Crystal  Space group  Functional  Remark  Net magnetic moment [μB per atom]  observed
K2Y2Se3  R-3m  r2SCAN+rVV10  -  0.00  -
Co16 Os1 Pt15  P4/mmm, tetragonal  DFT-r2SCAN  the magnetic order is undecided  1.25  -
Sc5Hf5C2N8  Cmmm  DFT-r2SCAN  -  0.00  -
Ca1 Li2 O2  P$\bar{3}$m1, trigonal  PBE0  -  0.00  -
C3 Ta3 W4  P$\bar{3}$m1, trigonal  DFT-r2SCAN  -  0.00  -
Y6MoSb2  P-62m  DFT-r2SCAN  -  0.09  -
Er5Rh2B8  P-3m1  DFT-r2SCAN  4f moments left out  0.00  -
Ca15 O16 Zn1  F$\bar{4}$3m, cubic  r2SCAN0  -  0.00  -
Mg1 O2 Ti1  P6$_{3}$/mmc, hexagonal  DFT-r2SCAN  -  0.00  -
LaY2SiO5N  Cmc21  DFT-r2SCAN  -  0.00  -
B4 W1 Y1  Pbam, orthorhombic  HSEsol  -  0.00  -
Eu4 N4 Zr1  R$\bar{3}$m, rhombohedral  DFT-r2SCAN  -  0.00  -
Co1 La1 O3  P2$_{1}$/m, monoclinic  DFT-r2SCAN  -  0.00  Co1 La1 O3 (phase not stated): saturation moment per atom = 0.14 μB (film, 10 K, epitaxially strained on LSAT(111))
O6 Sn2 Ti1 Zr1  R3, rhombohedral  DFT-r2SCAN  -  0.00  -
Al2 Cu1 H1 O4  R$\bar{3}$m, rhombohedral  r2SCAN+U  -  0.00  -
Ra4RuO6  I4/mmm  DFT-r2SCAN  the magnetic order is undecided  0.19  -